DFT (r2SCAN) predicts that Au5PdCa8 [I-4] has a shear modulus of 14.2 GPa, a Young's modulus of 38.4 GPa, a Poisson ratio of 0.35, a density of 6.39 g/cm³, a hydrostatic bulk modulus of 44.1 GPa and a universal anisotropy index of 1.6.
r2SCAN+SOC gives CeRuS3 [Pnma] a valence spin splitting of 0.00 meV, a valence spin splitting coefficient α of 0.00 eV Å, a conduction spin splitting of 0.00 meV and a conduction spin splitting coefficient α of 0.00 eV Å.
DFT (r2SCAN) gives MgLi4N3H3 [Imm2] a hole mass (along a) of 0.48 m_e, a hole mass (along c) of 1.4 m_e and a hole mass (along b) of 7.6 m_e.
DFT (r2SCAN) predicts that HfYbP2 [R-3m] has an interband ε2 (3 eV) of 10 and an interband ε2 (5 eV) of 9.7.
DFT (r2SCAN) gives V8TaHf3 [P3m1] a resistivity times mean free path along worst axis of 30.2 ×10⁻¹⁶ Ω m² and a spin polarisation of current of 33 %.
DFT (r2SCAN) gives Y8AsP4S3 [R-3m] a width of hyperbolic range of 0.00 eV and a mean interband ε2 from 800 to 2500 nm of 0.87.
DFT (r2SCAN) predicts that Cs2LaU3O12 [R-3m] has a volume of 20.2 Å³/atom.
DFT (r2SCAN) predicts that FeTaZr2 [P4mm] has a log moment slope with log volume of 2.76 and a hydrostatic bulk modulus of 113 GPa.